ZnErAsO (P4/nmm, #129) by DFT (r2SCAN) => √⟨u_c²⟩ of O at 298 K 0.091 Å, √⟨u_⊥c²⟩ of O at 298 K 0.074 Å
Ba2AgScO4 (P4/mmm) by DFT (r2SCAN) => √⟨u_c²⟩ of Ag at 298 K 0.073 Å, √⟨u_⊥c²⟩ of Ag at 298 K 0.115 Å, √⟨u_c²⟩ of Ba at 298 K 0.082 Å, √⟨u_⊥c²⟩ of Ba at 298 K 0.093 Å, √⟨u_c²⟩ of Sc at 298 K 0.098 Å, √⟨u_⊥c²⟩ of Sc at 298 K 0.064 Å
brownmillerite Co2La2O5 by r²SCAN+U => La a-axis RMS displacement at 298 K 0.115 Å, rms displacement u_rms of La along [010] at T = 298 K 0.084 Å, √⟨u_c²⟩ of La at 298 K 0.094 Å, Co a-axis RMS displacement at 298 K 0.094 Å, rms displacement u_rms of Co along [010] at T = 298 K 0.090 Å, √⟨u_c²⟩ of Co at 298 K 0.081 Å
ZrCu2Ba2Se5 (C2/m, #12) by r²SCAN+rVV10 => Zr a-axis RMS displacement at 298 K 0.105 Å, rms displacement u_rms of Zr along [010] at T = 298 K 0.106 Å, √⟨u_c²⟩ of Zr at 298 K 0.098 Å, Se a-axis RMS displacement at 298 K 0.099 Å, rms displacement u_rms of Se along [010] at T = 298 K 0.096 Å, √⟨u_c²⟩ of Se at 298 K 0.096 Å
SnB2O3F2 (P31m, #157) by r²SCAN+rVV10 => √⟨u_c²⟩ of Sn at 298 K 0.083 Å, √⟨u_⊥c²⟩ of Sn at 298 K 0.084 Å, √⟨u_c²⟩ of B at 298 K 0.081 Å, √⟨u_⊥c²⟩ of B at 298 K 0.066 Å, √⟨u_c²⟩ of O at 298 K 0.095 Å, √⟨u_⊥c²⟩ of O at 298 K 0.068 Å
SnNi2Ti2Sb (I-42d, #122) by DFT (r2SCAN) => √⟨u_c²⟩ of Ti at 298 K 0.071 Å, √⟨u_⊥c²⟩ of Ti at 298 K 0.072 Å, √⟨u_c²⟩ of Ni at 298 K 0.072 Å, √⟨u_⊥c²⟩ of Ni at 298 K 0.072 Å, √⟨u_c²⟩ of Sn at 298 K 0.068 Å, √⟨u_⊥c²⟩ of Sn at 298 K 0.068 Å
TiMnGeO6 (P42nm, #102) by r²SCAN+U => √⟨u_c²⟩ of O at 298 K 0.059 Å, √⟨u_⊥c²⟩ of O at 298 K 0.069 Å
TiCrZnS4 (Imma, #74) by DFT (r2SCAN) => Zn a-axis RMS displacement at 298 K 0.097 Å, rms displacement u_rms of Zn along [010] at T = 298 K 0.093 Å, √⟨u_c²⟩ of Zn at 298 K 0.096 Å, Cr a-axis RMS displacement at 298 K 0.082 Å, rms displacement u_rms of Cr along [010] at T = 298 K 0.078 Å, √⟨u_c²⟩ of Cr at 298 K 0.084 Å
Fe2As (P4/nmm) by DFT (r2SCAN) => √⟨u_c²⟩ of Fe at 298 K 0.087 Å, √⟨u_⊥c²⟩ of Fe at 298 K 0.095 Å, √⟨u_c²⟩ of As at 298 K 0.081 Å, √⟨u_⊥c²⟩ of As at 298 K 0.086 Å
AgCuS (copper silver sulfide) (Pnma, #62) by DFT (r2SCAN) => S a-axis RMS displacement at 298 K 0.130 Å, rms displacement u_rms of S along [010] at T = 298 K 0.119 Å, √⟨u_c²⟩ of S at 298 K 0.116 Å
AlCr2 (I4/mmm, #139) by DFT (r2SCAN) => √⟨u_c²⟩ of Cr at 298 K 0.062 Å, √⟨u_⊥c²⟩ of Cr at 298 K 0.059 Å, √⟨u_c²⟩ of Al at 298 K 0.066 Å, √⟨u_⊥c²⟩ of Al at 298 K 0.067 Å
Fe2CaSi4O12 (C2, #5) by r²SCAN+U => Si a-axis RMS displacement at 298 K 0.061 Å, rms displacement u_rms of Si along [010] at T = 298 K 0.067 Å, √⟨u_c²⟩ of Si at 298 K 0.060 Å, O a-axis RMS displacement at 298 K 0.079 Å, rms displacement u_rms of O along [010] at T = 298 K 0.084 Å, √⟨u_c²⟩ of O at 298 K 0.079 Å
FeCa6N5 (P63/mcm, #193) by DFT (r2SCAN) => √⟨u_c²⟩ of Ca at 298 K 0.088 Å, √⟨u_⊥c²⟩ of Ca at 298 K 0.091 Å, √⟨u_c²⟩ of Fe at 298 K 0.079 Å, √⟨u_⊥c²⟩ of Fe at 298 K 0.074 Å, √⟨u_c²⟩ of N at 298 K 0.103 Å, √⟨u_⊥c²⟩ of N at 298 K 0.097 Å
monoclinic Nb6C5 by DFT (r2SCAN) => Nb a-axis RMS displacement at 298 K 0.050 Å, rms displacement u_rms of Nb along [010] at T = 298 K 0.050 Å, √⟨u_c²⟩ of Nb at 298 K 0.049 Å, C a-axis RMS displacement at 298 K 0.059 Å, rms displacement u_rms of C along [010] at T = 298 K 0.059 Å, √⟨u_c²⟩ of C at 298 K 0.059 Å
Co3MgBiO8 (R-3m, #166) by r²SCAN+U => √⟨u_c²⟩ of O at 298 K 0.071 Å, √⟨u_⊥c²⟩ of O at 298 K 0.065 Å
InCuBaF7 (C2/c, #15) by DFT (r2SCAN) => In a-axis RMS displacement at 298 K 0.081 Å, rms displacement u_rms of In along [010] at T = 298 K 0.084 Å, √⟨u_c²⟩ of In at 298 K 0.094 Å, F a-axis RMS displacement at 298 K 0.126 Å, rms displacement u_rms of F along [010] at T = 298 K 0.126 Å, √⟨u_c²⟩ of F at 298 K 0.127 Å